{"formula": "the gas-phase protolysis TiI4 + PH3 → Ti(PH2)I3 + HI", "xc": "CCSD(T)//ωB97X-D3(BJ)", "remark": "the same calculation in ωB97M-V missed its lab check on transition metals' reaction enthalpies", "enthalpy of reaction at 298 K [kJ mol⁻¹]": 119.6}
{"formula": "SiO2(101) (α-cristobalite, single SiOH: 4.9 nm⁻²)", "case": "Ge atom (in GeH3O3; bonded to 2 H and O, and to O of the surface) of the adsorbed product of the step O-GeH3* + O3 → O-GeH2(OOOH)* (earlier: Ge2H6 binds at O-H and loses GeH3 as GeH4; GeH3 = germyl), coverage 0.61 per nm²", "xc": "r²SCAN+rVV10", "remark": "the product may have lower forms", "interatomic distance between bonded Ge and H atoms [Å]": 1.52, "interatomic distance between bonded Ge and O atoms [Å]": 1.80, "germanium–oxygen bond distance to the surface [Å]": 1.77, "Δz above the uppermost heavy atom of the adsorbate-free surface [Å]": 1.2}
{"formula": "polar o-phase (Pca21) Hf0.5Zr0.5O2 (110) film with 8 layers of metal ions and vacuum on both sides", "case": "polar axis c, Hf and Zr in alternate planes, with 1 × (O added as a peroxide) on each face per 37 Å² cell", "xc": "r²SCAN+rVV10", "remark": "not checked against measurements; the k-mesh can miss a band edge", "average ionization potential of the two surfaces [eV]": 6.29, "electron affinity averaged over both surfaces [eV]": 3.13, "calculated band gap Eg (counting any surface states) [eV]": 3.16}
{"formula": "monoclinic zirconium oxide", "case": "Ge–Mg complex (GeZr–MgZr), charge -1, spin 1/2, about C1 symmetry, nucleus: O with 3 Zr at 2.12 to 2.16 Å and 1 O at 2.14 Å, 2.14 Å from the atom with the most spin", "xc": "DD-PBE0 on HSE06 geometries", "remark": "this charge is never the stable one", "isotropic part of the ¹⁷O hyperfine tensor [MHz]": -66.9, "A_dip(¹⁷O) (A∥ = A_iso + 2A_dip) [MHz]": -66.2, "¹⁷O nuclear quadrupole coupling e²Qq/h [MHz]": -5.42, "atomic spin population (Voronoi partitioning) [electrons]": 0.401}
{"formula": "bare cobalt (0001) substrate", "case": "band of the symmetric C-H stretch of CH3 bonded to C (one mode per cell) at the reacting site after the step EtSH → SEt* + H* (EtSH dissociates at a bond to H), 0.8 nm² cell", "xc": "r²SCAN+rVV10", "remark": "not checked against measurements; the product may have lower forms", "out-of-plane IR intensity per cell [km/mol]": 1.3}
{"formula": "niobium disilicide (NbSi2)", "sg": "P6222, no. 180", "case": "vacancy-assisted Ge migration, on Si's site, paired with a vacancy of Si", "xc": "optB86b-vdW on r²SCAN geometries", "remark": "not checked against measurements", "solute–vacancy binding energy (positive = attractive) [eV]": 0.16}
{"formula": "V_Si near the interface of SiO2 on the polar faces of 4H-SiC, model 3", "case": "5.8 Å into the 4H-SiC from interface 1, the Si face, (0001), of 4H-SiC against SiO2, at a site bonded to 4 C", "xc": "TASK", "remark": "one site in one model; one charge is only metastable; the same calculation in HSE06 missed its lab check", "-3/-4 trap level above the valence band edge of 4H-SiC [eV]": 3.07}
{"formula": "single P atom interacting with a perfect free-standing monolayer of 1H-WS2", "case": "at the transition state for passing through", "xc": "rev-vdW-DF2 on r²SCAN+rVV10 geometries", "remark": "the spin state depends on the k-mesh", "net spin magnetic moment μs [μB]": 1}